Simulation summary

Compound  Symmetry  Functional  Result
Mn2Pt9Ag  P4/mmm, no. 123  r²SCAN  largest local spin moment inside an integration sphere 4.07 μB
Sr3Ti2O6  Immm, no. 71  r2SCAN+U  largest local spin moment inside an integration sphere 0.43 μB
MgGaVO4  P41, no. 76  r2SCAN+U  largest local spin moment inside an integration sphere 1.53 μB; energy of the lowest competing magnetic order relative to the lowest altermagnetic order -9.3 meV per magnetic atom
VAsTe  Immm, no. 71  r²SCAN  largest local spin moment inside an integration sphere 1.30 μB
AgW(PO4)2  C2/m, no. 12  r2SCAN+U  largest local spin moment inside an integration sphere 0.47 μB
Ti5Pt6Zn  Immm  r²SCAN  largest local spin moment inside an integration sphere 0.74 μB
V12ZnSn3  Pmmm, no. 47  r²SCAN  largest local spin moment inside an integration sphere 1.49 μB; energy of the lowest competing magnetic order relative to the lowest altermagnetic order -3.7 meV per magnetic atom
V2As  Cmce  r²SCAN  largest local spin moment inside an integration sphere 1.50 μB; average spin splitting within 1 eV below the valence band maximum 0.061 eV; mean spin-splitting energy over the first 1 eV of the unoccupied bands 0.063 eV; energy of the lowest competing magnetic order relative to the lowest altermagnetic order -0.8 meV per magnetic atom
manganotapiolite (manganese(II) tantalate)  -  r2SCAN+U  largest local spin moment inside an integration sphere 4.20 μB; energy of the lowest competing magnetic order relative to the lowest altermagnetic order -4.5 meV per magnetic atom
NH4FeBr3  P1, no. 1  r2SCAN+U+rVV10  largest local spin moment inside an integration sphere 3.61 μB
Cs2NiF5  P4/mmm, no. 123  r2SCAN+U  largest local spin moment inside an integration sphere 0.91 μB
CuMnVO4  Cmcm, no. 63  r2SCAN+U  largest local spin moment inside an integration sphere 4.21 μB; energy of the lowest competing magnetic order relative to the lowest altermagnetic order -2.4 meV per magnetic atom
copper(II) uranate (CuUO4)  P21/c, no. 14  r2SCAN+U  largest local spin moment inside an integration sphere 0.69 μB; energy of the lowest competing magnetic order relative to the lowest altermagnetic order -2.1 meV per magnetic atom
Tl3Sc3NpSe8  R-3m  r2SCAN+rVV10  largest local spin moment inside an integration sphere 3.05 μB
BaLa4Cr4TiO15  Cmmm, no. 65  r2SCAN+U  largest local spin moment inside an integration sphere 2.33 μB
LaMnGe2  P21/m, no. 11  r²SCAN  largest local spin moment inside an integration sphere 3.49 μB
conichalcite (calcium copper arsenate hydroxide)  -  r2SCAN+U  largest local spin moment inside an integration sphere 0.73 μB; average spin splitting within 1 eV below the valence band maximum 0.023 eV; mean spin-splitting energy over the first 1 eV of the unoccupied bands 0.001 eV
ZnNiGe2O6  P21/c, no. 14  r2SCAN+U  largest local spin moment inside an integration sphere 1.72 μB; energy of the lowest competing magnetic order relative to the lowest altermagnetic order -2.4 meV per magnetic atom
La3Y2Bi3  P63/mcm, no. 193  r2SCAN+rVV10  largest local spin moment inside an integration sphere 0.36 μB
Tl2UGeS4  P2/m  r2SCAN+rVV10  largest local spin moment inside an integration sphere 1.89 μB
TiCo6Ga5  Cmmm, no. 65  r²SCAN  largest local spin moment inside an integration sphere 0.88 μB
YFeSn2  P-1, no. 2  r²SCAN  largest local spin moment inside an integration sphere 2.51 μB
Tl2Cu3PdF12  C2  r2SCAN+U  largest local spin moment inside an integration sphere 0.81 μB
MnIrSe4  P2/m, no. 10  r2SCAN+rVV10  largest local spin moment inside an integration sphere 3.33 μB
Sc3Mn3Al7Si5  P63/mmc, no. 194  r²SCAN  largest local spin moment inside an integration sphere 0.58 μB; average spin splitting within 1 eV below the valence band maximum 0.014 eV; mean spin-splitting energy over the first 1 eV of the unoccupied bands 0.017 eV; maximum current spin polarization 0.0 %; energy of the lowest competing magnetic order relative to the lowest altermagnetic order 0.4 meV per magnetic atom
Ba2MnN3  Cmce, no. 64  r²SCAN  largest local spin moment inside an integration sphere 1.26 μB; energy of the lowest competing magnetic order relative to the lowest altermagnetic order -3.3 meV per magnetic atom
NaLi2NpS4  I-4m2  r²SCAN  largest local spin moment inside an integration sphere 2.30 μB
Sr5Mn2N6  C2/c, no. 15  r²SCAN  largest local spin moment inside an integration sphere 1.83 μB; energy of the lowest competing magnetic order relative to the lowest altermagnetic order -13 meV per magnetic atom
Ti3V3Pd2  R32, no. 155  r²SCAN  largest local spin moment inside an integration sphere 1.35 μB
Mn2HfTe4  C2/m, no. 12  r2SCAN+rVV10  largest local spin moment inside an integration sphere 4.29 μB
RbCu2ThCl8  P-1  r2SCAN+U+rVV10  largest local spin moment inside an integration sphere 0.31 μB
Ti2RhPd9  P4/mmm  r²SCAN  largest local spin moment inside an integration sphere 1.03 μB